Compound & Case & Theory & Remark & lg(k_f/s⁻¹), ZPE-corrected, at 125 °C & lg(k_f/s⁻¹), ZPE-corrected, at 400 °C \\
\hline
a Si dangling bond (backed by two O and one Si) near the interface of SiO2 on Si(110) & 1.4 Å into the amorphous SiO2 from interface 1, total charge 0, reaction: Si-H + HCl → Si-Cl + H2 & RPBE + transition-state theory with a kT/h prefactor & one path at one site in one model; not checked against measurements & -2.3 & 4.1 \\